Calculated properties

| Crystal | Space group | Theory | Result | experimental value |
|---|---|---|---|---|
| InRuLi<sub>2</sub> | F-43m | r2SCAN | density 6.197 g/cm³; mean distance to the nearest neighbour 2.714 Å; lattice constant a 6.268 Å; mean distance from the Ru site to its 8 nearest neighbours 2.714 Å | - |
| Lu<sub>2</sub>MgSiO<sub>6</sub> | R-3 | r2SCAN | density 8.209 g/cm³; mean distance to the nearest neighbour 1.889 Å; lattice constant a 5.282 Å; lattice constant c 12.52 Å; mean distance from Lu to its 12 nearest neighbours 2.628 Å | - |
| NiZrHfS<sub>4</sub> | Cm | HSE06 | density 5.654 g/cm³; mean distance to the nearest neighbour 2.355 Å; lattice constant a 13.22 Å; lattice constant b 3.668 Å; lattice constant c 6.272 Å; β of the conventional cell 118.1 ° | - |
| GaTa<sub>3</sub>C<sub>2</sub> | P6<sub>3</sub>/mmc | r2SCAN | density 13.44 g/cm³; mean distance to the nearest neighbour 2.296 Å; lattice constant a 3.096 Å; lattice constant c 18.96 Å; mean distance from the Ta site to its first shell of neighbours 2.201 Å | - |
| HgRbP | P4/nmm | r2SCAN | density 6.192 g/cm³; mean distance to the nearest neighbour 3.008 Å; lattice constant a 4.599 Å; lattice constant c 8.041 Å; mean distance from the Hg site to its 4 nearest neighbours 2.777 Å | - |
| NSe<sub>2</sub> | Im-3 | r2SCAN+D3(BJ) | density 4.100 g/cm³; mean distance to the nearest neighbour 1.707 Å; lattice constant a 9.419 Å; mean distance from the Se site to its first shell of neighbours 1.707 Å | - |
| MgCaRb<sub>2</sub>As<sub>2</sub> | P-4m2 | r2SCAN | density 3.362 g/cm³; mean distance to the nearest neighbour 3.111 Å; lattice constant a 4.860 Å; lattice constant c 8.054 Å; mean distance from the As site to its 4 nearest neighbours 2.858 Å | - |
| AlTiC<sub>2</sub> | P4/mmm | PBEsol | density 4.179 g/cm³; mean distance to the nearest neighbour 2.138 Å; lattice constant a 3.023 Å; lattice constant c 4.299 Å; mean distance from the Ti site to its 6 nearest neighbours 2.142 Å | - |
| Ti2S | P63/mmc | r2SCAN | density 4.405 g/cm³; mean distance to the nearest neighbour 2.467 Å; lattice constant a 3.204 Å; lattice constant c 10.84 Å; mean distance from the Ti site to its 3 nearest neighbours 2.467 Å | Ti2S (Pnnm): density = 4.8 g/cm³ |
| SnGeTe<sub>2</sub> | Pm | r2SCAN+rVV10 | density 5.569 g/cm³; mean distance to the nearest neighbour 2.798 Å; mean distance from Ge to its 3 nearest neighbours 2.762 Å; mean distance from Sn to its 3 nearest neighbours 2.936 Å | - |
| InTlSe<sub>2</sub>O<sub>6</sub>F<sub>2</sub> | Pm | r2SCAN | density 5.426 g/cm³; mean distance to the nearest neighbour 1.856 Å; lattice constant a 4.342 Å; lattice constant b 6.887 Å; lattice constant c 6.313 Å; β of the conventional cell 97.85 ° | - |
| Al<sub>4</sub>CdMgO<sub>8</sub> | F-43m | r2SCAN | density 4.420 g/cm³; mean distance to the nearest neighbour 1.939 Å; lattice constant a 8.242 Å; mean distance from the Al site to its 6 nearest neighbours 1.930 Å | - |
| Zn<sub>3</sub>Mg<sub>3</sub>S<sub>2</sub>Se<sub>2</sub>Te<sub>2</sub> | C2 | HSE06 | density 4.053 g/cm³; mean distance to the nearest neighbour 2.495 Å; lattice constant a 5.912 Å; lattice constant b 17.50 Å; lattice constant c 5.913 Å; β of the conventional cell 90.23 ° | - |
| RuTa<sub>2</sub> | P-3m1 | r2SCAN | density 15.71 g/cm³; mean distance to the nearest neighbour 2.737 Å; lattice constant a 4.521 Å; lattice constant c 5.529 Å; shortest distance from Ru to another atom 2.725 Å | - |
| In<sub>2</sub>La<sub>2</sub>O<sub>2</sub>Se<sub>3</sub>S | Pmc2<sub>1</sub> | HSE06 | density 6.278 g/cm³; mean distance to the nearest neighbour 2.347 Å; lattice constant a 5.813 Å; lattice constant b 6.264 Å; lattice constant c 11.74 Å; mean distance from the In site to its 2 nearest neighbours 2.138 Å | - |
| HgMg<sub>3</sub>O<sub>4</sub> | C2/m | r2SCAN | density 6.556 g/cm³; mean distance to the nearest neighbour 2.108 Å; lattice constant a 10.38 Å; lattice constant b 3.093 Å; lattice constant c 5.427 Å; β of the conventional cell 101.3 ° | - |
| Ru<sub>2</sub>MoSi | P4/mmm | r2SCAN | density 10.05 g/cm³; mean distance to the nearest neighbour 2.547 Å; lattice constant a 2.862 Å; lattice constant c 6.575 Å; mean distance from the Mo site to its 12 nearest neighbours 2.783 Å | - |
| InLaCN<sub>2</sub>O<sub>2</sub> | P3m1 | r2SCAN | density 5.278 g/cm³; mean distance to the nearest neighbour 1.819 Å; lattice constant a 3.767 Å; lattice constant c 8.339 Å; mean distance from the In site to its 4 nearest neighbours 2.246 Å | - |
| Sn<sub>2</sub>InCuBa | Imm2 | r2SCAN | density 6.891 g/cm³; mean distance to the nearest neighbour 2.844 Å; lattice constant a 4.783 Å; lattice constant b 4.920 Å; lattice constant c 11.33 Å; mean distance from the Cu site to its 5 nearest neighbours 2.680 Å | - |
| Al<sub>3</sub>FeTiZr | R3m | PBEsol | density 4.917 g/cm³; mean distance to the nearest neighbour 2.647 Å; mean distance from Zr to its 16 nearest neighbours 3.018 Å; mean distance from Ti to its 16 nearest neighbours 3.017 Å | - |
| VCoO<sub>3</sub> | Cmcm | r2SCAN | density 3.782 g/cm³; mean distance to the nearest neighbour 1.821 Å; lattice constant a 5.312 Å; lattice constant b 9.955 Å; lattice constant c 5.243 Å; mean distance from the Co site to its first shell of neighbours 1.902 Å | - |
| Sn<sub>2</sub>AgCsO<sub>3</sub> | C2 | r2SCAN | density 5.386 g/cm³; mean distance to the nearest neighbour 2.210 Å; lattice constant a 11.77 Å; lattice constant b 8.972 Å; lattice constant c 8.438 Å; β of the conventional cell 133.3 ° | - |
| In<sub>4</sub>PNSb<sub>2</sub> | Amm2 | r2SCAN | density 5.740 g/cm³; mean distance to the nearest neighbour 2.452 Å; lattice constant a 4.177 Å; lattice constant b 8.480 Å; lattice constant c 12.21 Å; mean distance from the N site to its 4 nearest neighbours 2.301 Å | - |
| Sn<sub>8</sub>Ru<sub>3</sub>Mn | P422 | r2SCAN | density 9.023 g/cm³; mean distance to the nearest neighbour 2.763 Å; lattice constant a 6.515 Å; lattice constant c 5.670 Å; mean distance from Mn to its 10 nearest neighbours 2.893 Å; mean distance from Ru to its 10 nearest neighbours 2.806 Å | - |